Compound  Symmetry  Theory  Mean atomic volume [Å^3/atom]
tetragonal CaCdIn4Sn2  P4/mmm  r²SCAN  26